At the GGA-PBEsol level, Zn4SeTe2S [Cm, #8] (remark: doubtful) shows an average electronic part of the relative permittivity of 8.008 and a directionally averaged long-wavelength refractive index of 2.830.
According to GGA-PBEsol, the (11-20) surface of Cd4Se3Te [R3m] (8.7 Å film) has an IP of 5.57 eV.
At the HSE12s level, a neutral B vacancy defect (6-fold site) in Rh3NiB2 [C2/m, #12] (36-atom cell) shows an electronic DOS in a window of about ±0.4 eV centered on the Fermi energy of 0.465 states/eV per atom.
At the rev-vdW-DF2 level, Ti2NbRu6Al3 [P-3m1, #164] (remark: doubtful: it includes the strain energy of another functional's geometry) shows an E_form of -0.70 eV per atom.
At the MS0 level, the (100) surface of MgZn2S2Te [Imm2] (10.0 Å film) shows a calculated direct band gap of 2.028 eV.
At the GGA-PBEsol level, the (10-10) facet of Ti2Ge [P-62m, #189] (17.9 Å film) shows a workfunction of 4.02 eV.
According to PBEsol+DMFT, Ti4CuAg5 [Amm2, #38] has a calculated band gap of 0.00 eV.
According to HSE, Si substituting for Al (next to 6 Al and 8 Ru) in Ru3AuAl4 [Pmmm] (1 in 16) has a ΔE_sub of 0.20 eV.
According to GGA-PBEsol, the (101) facet of ordered Mg0.8Zn0.2In [P4/mmm, #123] (9.4 Å film) has an average nearest-neighbour interatomic distance of 2.986 Å, a slab thickness between the outermost nuclei of 8.581 Å and a minimum distance between any two atoms of 2.619 Å.
According to DD-r²SCANH, a Ge dopant on a S site in CuCNS [P6_3mc, #186] (1 in 8) (remark: doubtful) has a total spin moment per cell of 0.500 μ_B and a highest spin moment of any atom of 0.141 μ_B.
At the GGA-PBEsol level, Zr5RuSb3 [P6_3/mcm, #193] shows an electronic DOS in a window of about ±0.4 eV centered on the Fermi energy of 0.780 states/eV per atom.
At the r²SCAN level, BaPbHgO2Br2 [Cm, #8] shows a calculated widest band gap in the vicinity of the Fermi level of 3.150 eV and a calculated energy separation between the highest filled and lowest empty states of 3.150 eV.
At the MACE-MPA-0 (machine-learned potential) level, a neutral native Nb interstitial in ScAlNb2O8 [Cm, #8] (36-atom cell, from the pure elements) shows a defect formation energy of 1.95 eV.
According to HISS, the (100) surface of Fe3Al2 [Fdd2] (4.3 Å film) (remark: doubtful: the cell's symmetry or starting geometry may have kept it from a lower structure) has a workfunction of 4.32 eV.
At the N12 level, Mg6Ni2Ag [C2/m, #12] shows an electronic DOS in a window of about ±0.4 eV centered on the Fermi energy of 0.431 states/eV per atom.
According to r²SCAN, the (001) surface of Au4Cu2Zn3 [C2/m] (17.7 Å film) has an electronic DOS in a window of about ±0.2 eV centered on the Fermi energy of 0.278 states/eV per atom.
At the r²SCAN level, a Lu dopant on a Pd site in B2 PdCu [Pm-3m, #221] (1 in 16) shows a length of lattice vector a of 2.998 Å, an average of the 8 shortest interatomic distances from the doping site of 2.699 Å and a change in average atomic volume of 1.893 %.
At the r²SCAN level, the (110) facet of CsCl2 [I4/mmm, #139] (10.0 Å film) shows an E_surf of 0.10 J m⁻².
At the PET-OMat-S (machine-learned potential) level, Ba2TiSe4 [I4/mmm, #139] shows a frequency of the lowest Γ-point optical mode (negative values denote imaginary frequencies) of -107.5 1/cm.
According to GGA-PBEsol, a neutral Mn vacancy defect in MnCoP6 [C2/m, #12] (32-atom cell, from the pure elements) has a defect formation energy of 3.35 eV.
According to r²SCAN, the (001) facet of CaCoGa4 [Pmma, #51] (13.5 Å film) has an E_surf of 1.01 J m⁻².
According to mBEEF, the (001) facet of Hf2Sn [I4/mmm, #139] (4.8 Å film) has an E_surf of 2.40 J m⁻².
At the MS-PBEl level, the (110) facet of ordered LaIn0.5Ga0.5 [P4/mmm, #123] (8.0 Å film) shows an electronic DOS in a window of about ±0.2 eV centered on the Fermi energy of 1.053 states/eV per atom.
At the PET-MAD-S 1.6 (machine-learned potential) level, Hf3Au2CuAl3 [P-62m, #189] shows an average volume per atom of 17.3 Å^3/atom.
At the r²SCAN level, a Pb dopant on an In site in InAu2Sb [Pmmn, #59] (25% Pb) shows a length of lattice vector a of 4.456 Å, a unit-cell parameter b of 5.577 Å, a c of 7.519 Å, an average of the 6 shortest interatomic distances from the doping site of 2.999 Å and a change in average atomic volume of 1.696 %.
According to HSE, a neutral Sc vacancy defect (next to 4 Au, 4 Rh and 6 Sc) in Sc3RhAu2 [P4/mmm, #123] (24-atom cell) has an electronic DOS in a window of about ±0.4 eV centered on the Fermi energy of 0.525 states/eV per atom.
According to GGA-PBEsol, a P dopant on a C site (next to 1 Mo and 3 Si) in WMoSi3C5 [R3m, #160] (1 in 20) (remark: doubtful: the average over energy may be far from the value at the Fermi level itself, and can even change the other way) has an electronic DOS in a window of about ±0.4 eV centered on the Fermi energy of 0.371 states/eV per atom.
According to HSE, MgNiH3 [Pm-3m, #221] has a calculated band gap of 0.00 eV.
At the HSE06+D3 level, barium pyroselenite (BaSe2O5) [C2/c, #15] shows a calculated band gap of 4.50 eV.
According to GGA-PBEsol, UGeO4 [I41/a] has a length of lattice vector a of 5.089 Å, a c of 11.00 Å, a mass per unit volume of 8.736 g/cc, an average nearest-neighbour interatomic distance of 1.873 Å and a mean interatomic distance between germanium and its 4 nearest neighbouring atoms of 1.785 Å. As measured, it has a = 5.08, c = 11.23 Å (scheelite).
According to rMS-RPBEl, V3Te4Se2 [Cm, #8] has an electronic DOS in a window of about ±0.4 eV centered on the Fermi energy of 0.578 states/eV per atom.
At the GGA-PBEsol level, the (11-20) surface of LaY2ScIn4 [R-3m] (13.1 Å film) shows an E_surf of 0.97 J m⁻².